Simulation summary

At the r2SCAN+rVV10 level, orthorhombic C8H4ClNO2 in Pna2_1, #33 shows an E above hull of 297 meV per atom, a cohesive energy (E_coh) of 5.40 eV/atom and a density ρ of 1.77 g/cm3.